Simulation summary

With r²SCAN, we obtain for Al2O3 [R-3c] (corundum-type structure, in uniaxial strain normal to (0001), lateral lattice held) a true tensile stress σ at ε = 1.2% of 5.98 GPa, a true tensile stress σ at ε = 3% of 14.5 GPa, a true tensile stress σ at ε = 6% of 27.7 GPa, a true tensile stress σ at ε = 9% of 39.6 GPa and a true tensile stress σ at ε = 12% of 50.2 GPa.

With r²SCAN, we obtain for an ordered alloy with Si on 1 of 8 Ga sites in GaAs [F-43m] (neutral Ga7SiAs8 cell of symmetry F-43m, in tension along [111], other stresses relaxed) a true tensile stress σ at ε = 1% of 0.72 GPa, a true tensile stress σ at ε = 2.5% of 2.14 GPa, a true tensile stress σ at ε = 5% of 4.58 GPa, a true tensile stress σ at ε = 7.5% of 6.95 GPa, a true tensile stress σ at ε = 10% of 8.95 GPa and a true tensile stress σ at ε = 12.5% of 10.5 GPa.

Calculations on SiO2 [P3121] (α-quartz structure, in tension along [2-1-13], other stresses relaxed) with RPBE (remark: the indices depend on the axes' setting, which may be turned 180° about c from the usual one) yield a true tensile stress σ at ε = 1% of 1.00 GPa, a true tensile stress σ at ε = 1.75% of 1.63 GPa, a true tensile stress σ at ε = 2.1% of 1.96 GPa, a true tensile stress σ at ε = 2.5% of 2.34 GPa, a true tensile stress σ at ε = 2.8% of 2.83 GPa and a true tensile stress σ at ε = 3.1% of 3.30 GPa.

Calculations on MgO [Fm-3m] (in tension along [100], other stresses relaxed) with r²SCAN (remark: past the first instability in r2SCAN) yield a true tensile stress σ at ε = 12.5% of 16.2 GPa, a true tensile stress σ at ε = 15% of 16.9 GPa, a true tensile stress σ at ε = 17.5% of 17.1 GPa, a true tensile stress σ at ε = 20% of 17.0 GPa and a true tensile stress σ at ε = 22.5% of 16.6 GPa.

With r²SCAN, we obtain for NiAl [Pm-3m] (in tension along [100], other stresses relaxed) a true tensile stress σ at ε = 1% of 1.09 GPa, a true tensile stress σ at ε = 2.5% of 2.42 GPa, a true tensile stress σ at ε = 5% of 4.37 GPa, a true tensile stress σ at ε = 7.5% of 6.00 GPa, a true tensile stress σ at ε = 10% of 7.16 GPa and a true tensile stress σ at ε = 12.5% of 8.21 GPa.

Calculations on an ordered alloy with Y substituting for 1 of 4 Al atoms in AlN [P63mc] (wurtzite structure, neutral Al3YN4 cell of symmetry P3m1, Y fills whole (0001) planes, in tension along [0001], other stresses relaxed) with r²SCAN yield a true tensile stress σ at ε = 15% of 31.7 GPa, a true tensile stress σ at ε = 16.2% of 30.9 GPa and a true tensile stress σ at ε = 17.5% of 27.0 GPa.

With PBEsol, we obtain for Si [Fd-3m] (under a constant hydrostatic pressure of 8 GPa, in tension along [100], other stresses relaxed, stress and strain counted from the hydrostatic state) (remark: past the first instability in r2SCAN) a true tensile stress σ at ε = 21% of 27.0 GPa, a true tensile stress σ at ε = 22.5% of 26.7 GPa and a true tensile stress σ at ε = 25% of 24.4 GPa.

Calculations on Pt [Fm-3m] (in tension along [110], other stresses relaxed) with PBEsol (remark: sensitive to the electronic smearing) yield a true tensile stress σ at ε = 1% of 1.49 GPa, a true tensile stress σ at ε = 2.5% of 2.68 GPa, a true tensile stress σ at ε = 3.1% of 2.86 GPa, a true tensile stress σ at ε = 3.8% of 2.89 GPa, a true tensile stress σ at ε = 4.4% of 2.82 GPa and a true tensile stress σ at ε = 5% of 2.69 GPa.

Calculations on CoSi2 [Fm-3m] (fluorite-type structure, in tension along [210], other stresses relaxed) with PBEsol yield a true tensile stress σ at ε = 1% of 1.76 GPa, a true tensile stress σ at ε = 2.5% of 4.31 GPa, a true tensile stress σ at ε = 5% of 8.27 GPa, a true tensile stress σ at ε = 7.5% of 11.9 GPa and a true tensile stress σ at ε = 10% of 15.2 GPa.

With RPBE, we obtain for RuSi [Pm-3m] (in tension along [110], other stresses relaxed) (remark: past the first instability in r2SCAN) a true tensile stress σ at ε = 7.5% of 15.6 GPa, a true tensile stress σ at ε = 10% of 19.8 GPa, a true tensile stress σ at ε = 12.5% of 22.9 GPa, a true tensile stress σ at ε = 15% of 25.3 GPa, a true tensile stress σ at ε = 17.5% of 27.0 GPa and a true tensile stress σ at ε = 20% of 28.1 GPa.

With PBEsol, we obtain for Cu [Fm-3m] (under a constant hydrostatic tension of 2 GPa, in tension along [111], other stresses relaxed, stress and strain counted from the hydrostatic state) (remark: past the first instability in r2SCAN) a true tensile stress σ at ε = 12.5% of 19.5 GPa, a true tensile stress σ at ε = 15% of 21.4 GPa, a true tensile stress σ at ε = 17.5% of 22.6 GPa, a true tensile stress σ at ε = 20% of 23.4 GPa, a true tensile stress σ at ε = 22.5% of 23.7 GPa and a true tensile stress σ at ε = 25% of 23.6 GPa.

With PBEsol, we obtain for InP [F-43m] (under a constant hydrostatic pressure of 4 GPa, in tension along [100], other stresses relaxed, stress and strain counted from the hydrostatic state) (remark: past the first instability in r2SCAN) a true tensile stress σ at ε = 27.5% of 19.2 GPa, a true tensile stress σ at ε = 30% of 19.6 GPa and a true tensile stress σ at ε = 32.5% of 19.2 GPa.

With RPBE, we obtain for Rh [Fm-3m] (under a constant hydrostatic tension of 2 GPa, in tension along [100], other stresses relaxed, stress and strain counted from the hydrostatic state) a true tensile stress σ at ε = 1% of 2.77 GPa, a true tensile stress σ at ε = 2.5% of 6.78 GPa, a true tensile stress σ at ε = 5% of 12.9 GPa, a true tensile stress σ at ε = 7.5% of 18.2 GPa and a true tensile stress σ at ε = 10% of 22.5 GPa.

With RPBE, we obtain for TaN [P-6m2] (WC-type structure, in tension along [0001], other stresses relaxed) (remark: past the first instability in r2SCAN) a true tensile stress σ at ε = 17.5% of 85.0 GPa, a true tensile stress σ at ε = 20% of 91.3 GPa, a true tensile stress σ at ε = 22.5% of 96.5 GPa, a true tensile stress σ at ε = 25% of 100.5 GPa, a true tensile stress σ at ε = 27.5% of 103.3 GPa and a true tensile stress σ at ε = 30% of 104.8 GPa.

With RPBE, we obtain for Ni [Fm-3m] (in tension along [110], other stresses relaxed) a true tensile stress σ at ε = 1% of 2.23 GPa, a true tensile stress σ at ε = 2.5% of 4.99 GPa, a true tensile stress σ at ε = 5% of 7.94 GPa, a true tensile stress σ at ε = 6.2% of 8.74 GPa, a true tensile stress σ at ε = 7.5% of 9.18 GPa and a true tensile stress σ at ε = 8.5% of 9.27 GPa.

With RPBE, we obtain for TiN [Fm-3m] (in uniaxial strain normal to (100), lateral lattice held) (remark: past the first instability in r2SCAN) a true tensile stress σ at ε = 9% of 28.3 GPa, a true tensile stress σ at ε = 12% of 31.0 GPa, a true tensile stress σ at ε = 15% of 31.6 GPa and a true tensile stress σ at ε = 18% of 30.8 GPa.

With r²SCAN, we obtain for HfO2 [P21/c] (baddeleyite structure, axes a < b < c, β = 100°, in tension along [001], other stresses relaxed) a true tensile stress σ at ε = 7.8% of 16.5 GPa.

With r²SCAN, we obtain for SrTiO3 [Pm-3m] (cubic perovskite structure, in tension along [111], other stresses relaxed) (remark: in r2SCAN the structure is unstable, or nearly so, even before it's strained; run without spin, though a magnetic state lies lower at the highest stress) a true tensile stress σ at ε = 45% of 61.1 GPa, a true tensile stress σ at ε = 47.5% of 61.0 GPa, a true tensile stress σ at ε = 50% of 60.6 GPa, a true tensile stress σ at ε = 52.5% of 60.1 GPa and a true tensile stress σ at ε = 55% of 59.2 GPa.

Calculations on C [Fd-3m] (under a constant hydrostatic tension of 2 GPa, in tension along [111], other stresses relaxed, stress and strain counted from the hydrostatic state) with PBEsol yield a true tensile stress σ at ε = 13.3% of 86.3 GPa, a true tensile stress σ at ε = 13.8% of 86.0 GPa, a true tensile stress σ at ε = 14.4% of 85.5 GPa and a true tensile stress σ at ε = 15% of 80.8 GPa.

With RPBE, we obtain for Si3N4 [P63/m] (β-Si3N4-type structure, in tension along [2-1-10], other stresses relaxed) a true tensile stress σ at ε = 1% of 3.13 GPa, a true tensile stress σ at ε = 2.5% of 7.89 GPa, a true tensile stress σ at ε = 5% of 15.8 GPa, a true tensile stress σ at ε = 7.5% of 23.5 GPa, a true tensile stress σ at ε = 10% of 30.8 GPa and a true tensile stress σ at ε = 12.5% of 37.5 GPa.

Calculations on Ga2O3 [C2/m] (β-gallia-type structure, axes b < c < a, β = 104°, in tension along [100], other stresses relaxed) with r²SCAN yield a true tensile stress σ at ε = 1% of 1.55 GPa, a true tensile stress σ at ε = 2.5% of 3.81 GPa, a true tensile stress σ at ε = 5% of 7.37 GPa, a true tensile stress σ at ε = 7.5% of 10.5 GPa, a true tensile stress σ at ε = 8.8% of 11.5 GPa and a true tensile stress σ at ε = 10% of 12.1 GPa.

With r²SCAN, we obtain for RuAl [Pm-3m] (in uniaxial strain normal to (110), lateral lattice held) (remark: run without spin, though a magnetic state lies lower at the highest stress; past the first instability in r2SCAN) a true tensile stress σ at ε = 18% of 36.7 GPa, a true tensile stress σ at ε = 21% of 38.4 GPa, a true tensile stress σ at ε = 24% of 39.2 GPa, a true tensile stress σ at ε = 27% of 39.2 GPa, a true tensile stress σ at ε = 30% of 38.5 GPa and a true tensile stress σ at ε = 33% of 37.3 GPa.

Calculations on Ta [Im-3m] (in uniaxial strain normal to (111), lateral lattice held) with r²SCAN (remark: past the first instability in r2SCAN) yield a true tensile stress σ at ε = 27% of 33.6 GPa, a true tensile stress σ at ε = 30% of 34.8 GPa, a true tensile stress σ at ε = 33% of 35.6 GPa, a true tensile stress σ at ε = 36% of 36.2 GPa, a true tensile stress σ at ε = 39% of 36.6 GPa and a true tensile stress σ at ε = 42% of 36.7 GPa.

With RPBE, we obtain for Al [Fm-3m] (in tension along [111], other stresses relaxed) (remark: past the first instability in r2SCAN) a true tensile stress σ at ε = 32.5% of 10.2 GPa, a true tensile stress σ at ε = 35% of 10.1 GPa and a true tensile stress σ at ε = 37.5% of 9.91 GPa.